Bi8TeSe3O2 (space group Pm) by r²SCAN+D3(BJ) → average distance from the O site to its 6 nearest neighbors 2.698 Å
tetragonal Cu2ZnSnS4 (CZTS) (space group I-4), -3.6% strain along [110], no Poisson relaxation by MACE-MPA-0+D3(BJ) (machine-learned potential) → energy relative to the unstrained structure 9.761 meV per atom, uniaxial stress σ (positive in tension) -4.516 GPa
tetragonal Mo3 Ta5 (space group P4/mmm) by DFT-PBEsol → mass density 14.92 g/cm³, nearest-neighbor distance averaged over all atoms 2.749 Å, cell length a 3.208 Å, unit cell dimension c 12.90 Å, average distance from the Ta site to its first coordination shell 2.954 Å
tetragonal Ag2 Cr1 Pd9 (space group P4/mmm), ferromagnetic (100) sheets with alternating magnetization by DFT-PBEsol → volume 15 Å^3/atom
monoclinic C11H7N (space group P21), +2.25% biaxial (001) strain at constant perpendicular cell length by HSE06+D3(BJ) → conduction-band effective mass 3.19 m_e
orthorhombic Hf1 In1 Zr6 (space group Amm2) by DFT-PBEsol → volume 22 Å^3/atom
orthorhombic Mn3 Ni7 Pd1 Pt1 (space group Pmmm), under 6 GPa by DFT (LDA) → magnetic moment 1.0 μB/atom
monoclinic CoN2 (cobalt pernitride) (space group P21/c), in the IrN2 lattice by DFT-HSE06 → magnetic moment 0.4 μB/atom